Calculated properties

According to r2SCAN meta-GGA, La6Pd13Zn4 in Im-3m has an electron occupation of the 3d subshell per zinc atom of 10 and a zinc 3d band centre (filled states only, Fermi level at zero) of -7.30 eV.
At the r2SCAN meta-GGA level, CuAl2-type Ta2Ni in I4/mcm shows an electron occupation of the 5d subshell per tantalum atom of 4.1, a tantalum 5d band centre (filled states only, Fermi level at zero) of -2.23 eV, an electron occupation of the 3d subshell per nickel atom of 8.7 and a nickel 3d band centre (filled states only, Fermi level at zero) of -2.83 eV.
According to r2SCAN+rVV10, Sr4La2Bi3O2 in I4/mmm has an electron occupation of the 5d subshell per lanthanum atom of 1.8, a lanthanum 5d band centre (filled states only, Fermi level at zero) of -3.06 eV, an electron occupation of the 4f subshell per lanthanum atom of 0.2, a lanthanum 4f band centre (filled states only, Fermi level at zero) of -2.95 eV, an electron occupation of the 6s subshell per bismuth atom of 1.7 and a bismuth 6s band centre (filled states only, Fermi level at zero) of -11.25 eV.
According to r2SCAN meta-GGA, MgGaAl in P-6m2 has an electron occupation of the 4s subshell per gallium atom of 1.3, a gallium 4s band centre (filled states only, Fermi level at zero) of -6.22 eV, an electron occupation of the 4p subshell per gallium atom of 2.6, a gallium 4p band centre (filled states only, Fermi level at zero) of -3.60 eV, an electron occupation of the 3p subshell per aluminum atom of 2.4 and an aluminum 3p band centre (filled states only, Fermi level at zero) of -3.75 eV.
According to r2SCAN+rVV10, Ca3CdCl8 in R-3m has an electron occupation of the 4d subshell per cadmium atom of 10, a barycentre of the filled part of the Cd 4d band referenced to the valence band edge E_v of -6.36 eV, an electron occupation of the 3p subshell per chlorine atom of 5.7 and a barycentre of the filled part of the Cl 3p band referenced to the valence band edge E_v of -1.27 eV.
According to r2SCAN meta-GGA, SrPdCuGa2 in I-4m2 has an electron occupation of the 4p subshell per gallium atom of 2.5 and a gallium 4p band centre (filled states only, Fermi level at zero) of -2.50 eV.
At the r2SCAN meta-GGA level, KAg2(SeO3)2 in P-1 shows an electron occupation of the 2p subshell per oxygen atom of 4.9 and a barycentre of the filled part of the O 2p band referenced to the valence band edge E_v of -3.27 eV.
At the r2SCAN+rVV10 level, C8H20ClCrNO3 in C2 shows an electron occupation of the 2p subshell per carbon atom of 3.1, a barycentre of the filled part of the C 2p band referenced to the valence band edge E_v of -3.68 eV, an electron occupation of the 2p subshell per oxygen atom of 4.6, a barycentre of the filled part of the O 2p band referenced to the valence band edge E_v of -1.66 eV, an electron occupation of the 3p subshell per chlorine atom of 5.4 and a barycentre of the filled part of the Cl 3p band referenced to the valence band edge E_v of -1.56 eV.